HfTaB4 (Immm, orthorhombic); r2SCAN; bulk modulus: 286 GPa
YZn10Al2 (Fmmm, orthorhombic); r2SCAN; field gradient Vzz (Y): 1.52 ×10²¹ V/m²; field gradient's asymmetry (Y): 0.25; field gradient Vzz (Al): -0.53 ×10²¹ V/m²; field gradient's asymmetry (Al): 0.85; quadrupole coupling size (Al): 1.89 MHz; highest NQR line (Al): 0.512 MHz